compound & case & functional & remark & result \\
\hline
unsupported (001) nanosheet comprising 6 cationic layers of t-Hf₀.₅Zr₀.₅O₂ (P42/nmc) & indexed on a 3.6 × 3.6 × 5.2 Å cell, Hf and Zr in alternate planes, with 2 HF taken up on each face per 26 Å² cell & HSE06 on r²SCAN+rVV10 geometries & not checked against measurements; the bare film is only metastable; it may have no barrier to the lower form; only metastable & energy change from the bare film (per HF taken up, negative if favorable) -1.416 eV \\
the reaction Ir(MeCp)(cod)* → Ir(cyclo[CCH2CH2CHCHCH2CH2CH])(MeCp)* + H* on Ir(211) precovered with 5.5 H per nm² & 1.82 nm² cell, cod: 1,5-cyclooctadiene & harmonic transition-state theory on r²SCAN+rVV10//rev-vdW-DF2 & the same calculation in rev-vdW-DF2 missed its lab check on clean surfaces' barriers; the barrier may be far too high, as the path may not begin at the reactant's lowest pose; any barrier to entering the layer is left out; may be too fast, as any rise to the separated fragments isn't counted & log10 of the reaction probability per collision from the gas (300 °C, if the layer doesn't block it) 0.0 \\